First-principles data

WReS3Te (space group P3m1) was studied in LDA, where its density of states N(E) averaged over approximately EF ± 0.2 eV equals 0.457 states/eV per atom. Within PBEsol, Ag (space group Fm-3m) (at 9 GPa) is found to have a density of states N(E) averaged over approximately EF ± 0.2 eV of 0.251 states/eV per atom, a mean carrier speed at the Fermi energy of 14.52 10⁵ m/s and a melting point of 1646 K. Measurements on Ag (fcc, Fm-3m) at ambient pressure find a melting point of 1235.1 K. Within PBEsol, IrNi (space group Cmmm, no. 65) is found to have a density of states N(E) averaged over approximately EF ± 0.2 eV of 1.766 states/eV per atom and a mean carrier speed at the Fermi energy of 2.976 10⁵ m/s. Within r2SCAN, Ti2VCu3 (space group P3m1, no. 156) (at 15 GPa) is found to have a density of states N(E) averaged over approximately EF ± 0.2 eV of 0.794 states/eV per atom.